Computed values

crystal & method & excess of the smallest direct bandgap over the fundamental bandgap at the DD-r2SCANH level [eV] \\
\hline
monoclinic wolframite ScNbO$_{4}$ & DD-r2SCANH with spin-orbit coupling & 0.05 \\